DFT results

crystal	space group	theory	electron effective mass along [100] [m₀]	electron mass parallel to the b-axis [m₀]	electron m* (∥ c) [m₀]
AgY2RbS4	Cmcm	r2SCAN+rVV10	0.37	1.2	7.0